Calculated properties

Within SCAN+rVV10, an As atom occupying a S lattice site (As$_\text{S}$) (site 3 of 3) in ZrPtS$_{3}$Te (P3m1) (16.7% As) is found to have a calculated gap between filled and empty levels of 0.000 eV.
Within PBEsol, In3Ga2P2As3 (Cm) is found to have a calculated gap between filled and empty levels of 0.170 eV.
A Ge atom occupying an Al lattice site (Ge$_\text{Al}$) in LiCuAl$_{2}$Se$_{4}$ (I$\bar{4}$2m) (1 in 8) was studied in DD-r²SCANH, where its calculated gap between filled and empty levels equals 0.000 eV.
A Sn atom occupying a Bi lattice site (Sn$_\text{Bi}$) in In$_{2}$PBi (I$\bar{4}$2d) (1 in 8) was studied in HSE06, where its calculated gap between filled and empty levels equals 0.000 eV.
Within rVV10, a P atom occupying a S lattice site (P$_\text{S}$) (site 1 of 2) in ordered Hf$_{0.75}$Zr$_{0.25}$S$_{0.5}$Se$_{1.5}$ (P3m1) (1 in 8) is found to have a calculated gap between filled and empty levels of 0.000 eV.
Within r²SCAN+rVV10+SOC, a Hg atom occupying a Na lattice site (Hg$_\text{Na}$) in NaTlO$_{2}$ (P6$_{3}$/mmc) (1 in 8) is found to have a calculated gap between filled and empty levels of 0.000 eV.
In$_{2}$Al$_{6}$SnSb$_{7}$ (Imm2) (far pair) was studied in PBEsol, where its calculated gap between filled and empty levels equals 0.000 eV.
The neutral Al self-interstitial (Al$_\text{i}$) in GaAl$_{6}$P$_{2}$As$_{5}$ (Imm2) (28-atom cell) was studied in r2SCAN, where its calculated gap between filled and empty levels equals 0.000 eV.
P substituting for O in AgNCO (P21/m) (1 in 8) was studied in DSH, where its calculated gap between filled and empty levels equals 1.535 eV, its net spin moment of the cell equals 1 μB and its largest spin moment on one atom equals 0.137 μB.
Ba4BO7 (P1) (close pair) was studied in LC-ωPBE, where its calculated gap between filled and empty levels equals 6.383 eV.
Within N12, a Mg atom occupying a Cu lattice site (Mg$_\text{Cu}$) (6-fold site) in CuFeSe$_{2}$ (P$\bar{4}$2m) (1 in 8) is found to have a calculated gap between filled and empty levels of 0.000 eV.
A N atom occupying an O lattice site (N$_\text{O}$) (site 4 of 5) in ordered Y$_{2}$Hf$_{0.5}$Zr$_{0.5}$O$_{5}$ (P$\bar{1}$) (1 in 20) was studied in HISS, where its calculated gap between filled and empty levels equals 3.697 eV, its net spin moment of the cell equals 1 μB and its largest spin moment on one atom equals 0.731 μB.